Simulation summary

compound  symmetry  case  method  remark  result
GaAl3P4  Pmm2  under biaxial strain of +1.5% in the (100) plane, other dimensions fixed  GAM  -  softest optical mode frequency at q = 0 (negative if unstable) 115.3 cm⁻¹; mean electronic dielectric constant ε∞ 7.892; static refractive index n(0) averaged over directions 2.809
Ca5Se4Te  I4/m  -  PET-OMAD-S+D3(BJ) (machine-learned potential)  -  softest optical mode frequency at q = 0 (negative if unstable) 70.33 cm⁻¹
Au2InSb  P4/mmm  -  SevenNet-l3i5 (machine-learned potential)  -  softest optical mode frequency at q = 0 (negative if unstable) 14.42 cm⁻¹
Ca2Au4AgSn3  P-4m2  -  PET-OMat-S (machine-learned potential)  -  softest optical mode frequency at q = 0 (negative if unstable) -27.39 cm⁻¹
CrCo2B4  Immm  -  PET-OMat-S (machine-learned potential)  -  softest optical mode frequency at q = 0 (negative if unstable) 181.1 cm⁻¹
La4PTe2O  P2/m  -  PBEsol  -  softest optical mode frequency at q = 0 (negative if unstable) 64.10 cm⁻¹
C24H12B2N4S4  P-1  at 1 GPa  rVV10  -  softest optical mode frequency at q = 0 (negative if unstable) 39.91 cm⁻¹
Fe3Co2Pt6Ni  Amm2  -  PET-OMat-S (machine-learned potential)  -  softest optical mode frequency at q = 0 (negative if unstable) 54.64 cm⁻¹
VNi5  C2/m  -  MACE-MPA-0 (machine-learned potential)  -  softest optical mode frequency at q = 0 (negative if unstable) 159.4 cm⁻¹
AlB2-type hafnium diboride  -  -  AM05  -  softest optical mode frequency at q = 0 (negative if unstable) 457.0 cm⁻¹
CdCo2AsP  I4mm  -  MACE-MPA-0 (machine-learned potential)  -  softest optical mode frequency at q = 0 (negative if unstable) 87.24 cm⁻¹
V5Pt  C2/m  -  r2SCAN  -  softest optical mode frequency at q = 0 (negative if unstable) 144.0 cm⁻¹
ZrTiFe2Ir2Al2  P-4m2  -  PET-OMat-S (machine-learned potential)  -  softest optical mode frequency at q = 0 (negative if unstable) 116.1 cm⁻¹
Mg3Al2O6  R3m  -  SevenNet-l3i5 (machine-learned potential)  -  softest optical mode frequency at q = 0 (negative if unstable) 83.60 cm⁻¹
Fe2CoGe  F-43m  -  MACE-MPA-0 (machine-learned potential)  -  softest optical mode frequency at q = 0 (negative if unstable) 204.7 cm⁻¹
V2MoSi2  P4/mbm  -  PET-OMat-S (machine-learned potential)  -  softest optical mode frequency at q = 0 (negative if unstable) 115.5 cm⁻¹
BaCu2Ge  P6_3/mmc  -  SevenNet-l3i5 (machine-learned potential)  -  softest optical mode frequency at q = 0 (negative if unstable) 19.62 cm⁻¹
YRu2P2  P4/nmm  -  PET-OMat-S (machine-learned potential)  -  softest optical mode frequency at q = 0 (negative if unstable) 60.62 cm⁻¹
AgMnPO5  P-1  -  MACE-MPA-0 (machine-learned potential)  -  softest optical mode frequency at q = 0 (negative if unstable) -41.32 cm⁻¹
MnFe2Co  I4/mmm  -  PBEsol  doubtful  softest optical mode frequency at q = 0 (negative if unstable) 218.5 cm⁻¹
Ca5Cd4Sn  P4/mmm  -  MACE-MPA-0 (machine-learned potential)  -  softest optical mode frequency at q = 0 (negative if unstable) 39.20 cm⁻¹
W3CAs  Cmcm  -  PBEsol  -  softest optical mode frequency at q = 0 (negative if unstable) 49.58 cm⁻¹
Pb3SSe2  P-3m1  biaxial ε∥ = -1.5%, (0001) plane  LDA  -  softest optical mode frequency at q = 0 (negative if unstable) -39.87 cm⁻¹
C10H2Cl2O2S2  P21/c  at 2 GPa  r²SCAN+D3(BJ)  -  softest optical mode frequency at q = 0 (negative if unstable) 15.35 cm⁻¹
Cu6Pd2BiSb  P-6m2  -  PET-OMAD-S (machine-learned potential)  -  softest optical mode frequency at q = 0 (negative if unstable) -62.09 cm⁻¹
Heusler VFe2Al  -  -  LDA  -  softest optical mode frequency at q = 0 (negative if unstable) 242.5 cm⁻¹
Ni3CoInBi  P-6m2  -  PBEsol  -  softest optical mode frequency at q = 0 (negative if unstable) 42.45 cm⁻¹
Ca4PS2Cl  I4/mmm  -  PBEsol  -  softest optical mode frequency at q = 0 (negative if unstable) 111.6 cm⁻¹
BeAu2GeSe4  Ama2  -  MACE-MPA-0 (machine-learned potential)  -  softest optical mode frequency at q = 0 (negative if unstable) -68.03 cm⁻¹
Tl2MnF4  I4/mmm  -  SevenNet-0 (machine-learned potential)  -  softest optical mode frequency at q = 0 (negative if unstable) 24.35 cm⁻¹
BaSrMnSbO6  F-43m  -  SevenNet-0 (machine-learned potential)  -  softest optical mode frequency at q = 0 (negative if unstable) -264.7 cm⁻¹
Au2CoSn  P4/mmm  -  PBEsol  -  softest optical mode frequency at q = 0 (negative if unstable) 46.68 cm⁻¹